Simulation summary

| Crystal | Case | Functional | Remark | out-of-plane distance between the outermost atoms [Å] | ⟨d⟩ from the In site to its 12 NNs [Å] |
|---|---|---|---|---|---|
| InC12 | 2D sheet | r²SCAN | doubtful | 6.705 | 3.640 |